tetragonal Co2CrS4 (P-42m, tetragonal) was studied in DFT (LDA) (remark: doubtful), where its formation energy from the elements equals -0.6 eV atom⁻¹.
A (100) slab of monoclinic Pd2Au2Ag3 (C2/m, monoclinic) (8.8 Å thick) was studied in DFT-r2SCAN (remark: doubtful), where its work function Φ equals 4.5 eV.